Calculated properties

r²SCAN+D3(BJ) gives AuF$_2$ (gold difluoride) [Cmce, no. 64] (+1% uniaxial strain along [001]) a DOS near E$_F$ (about ±0.2 eV) of 0.447 states/eV per atom, an elastic strain energy of 0.088 meV/atom and a stress along the uniaxial loading direction (positive for tension) of 0.202 GPa.
DFT (PBEsol) predicts that Ag$_2$NiW [Pmmm, no. 47] has a DOS near E$_F$ (about ±0.2 eV) of 0.831 states/eV per atom, a ⟨v$_F$⟩ of 3.105 10⁵ m/s, an intraband plasma frequency ω$_p$ (isotropic average) of 4.689 eV and a product of resistivity and electron mean free path, averaged over directions of 9.376 10⁻¹⁶ Ω m².
r²SCAN+D3(BJ) predicts that D022 Pt$_3$V [I4/mmm, no. 139] (-0.75% uniaxial strain along [110]) has a DOS near E$_F$ (about ±0.2 eV) of 0.738 states/eV per atom, a ⟨v$_F$⟩ of 4.108 10⁵ m/s, a DOS spin polarization near E$_F$ of 39.93 %, a largest local magnetic moment (spin contribution) of 1.254 Bohr magnetons, an elastic strain energy of 0.983 meV/atom and a stress along the uniaxial loading direction (positive for tension) of -3.057 GPa. Measurements on unstrained Pt3V (phase not stated) find an ordered moment of 1 μB (for V, 1.7 K, atomically ordered).
DFT-LDA predicts that AlB$_4$Mo [Immm, no. 71] has a DOS near E$_F$ (about ±0.2 eV) of 0.306 states/eV per atom.
DFT-LDA predicts that B$_2$Mo$_2$Pt [Immm, no. 71] (on the lattice of Mo2CoB2) has a DOS near E$_F$ (about ±0.2 eV) of 0.377 states/eV per atom.
HISS gives PSeYZr [R3m, no. 160] a DOS near E$_F$ (about ±0.2 eV) of 0.195 states/eV per atom and a ⟨v$_F$⟩ of 4.178 10⁵ m/s.
DFT (PBEsol) predicts that La3AlC [Pm-3m] has a DOS near E$_F$ (about ±0.2 eV) of 0.804 states/eV per atom.
HSE06 hybrid DFT gives GaIn$_2$La$_3$ [P$\bar{3}$m1, no. 164] (+1.5% uniaxial strain along [11-20], other dimensions held) a DOS near E$_F$ (about ±0.2 eV) of 0.344 states/eV per atom, an elastic strain energy of 2.038 meV/atom and a stress along the uniaxial loading direction (positive for tension) of 1.388 GPa.
WC predicts that AlV$_5$ [Cmmm, no. 65] (at 5 GPa) has a DOS near E$_F$ (about ±0.2 eV) of 0.993 states/eV per atom.
r2SCAN meta-GGA gives Au$_2$CuSi [P4/mmm, no. 123] a DOS near E$_F$ (about ±0.2 eV) of 0.281 states/eV per atom, a ⟨v$_F$⟩ of 9.819 10⁵ m/s, an intraband plasma frequency ω$_p$ (isotropic average) of 7.366 eV, a ħω_p,ab of 7.475 eV, a c-axis Drude plasma frequency of 7.143 eV and a product of resistivity and electron mean free path, averaged over directions of 9.837 10⁻¹⁶ Ω m².
r²SCAN+SOC gives TiMoSi2C4 [P3m1] (at 16 GPa) a DOS near E$_F$ (about ±0.2 eV) of 0.217 states/eV per atom.
r2SCAN meta-GGA predicts that AgGaPt$_2$ [P4/mmm, no. 123] has a DOS near E$_F$ (about ±0.2 eV) of 0.219 states/eV per atom, a ⟨v$_F$⟩ of 10.97 10⁵ m/s, a G$_{VRH}$ of 54.76 GPa, an aggregate Young's modulus Y (VRH) of 148.9 GPa, a stiffness matrix element C11 of 275.6 GPa and a stiffness matrix element C12 of 114.2 GPa.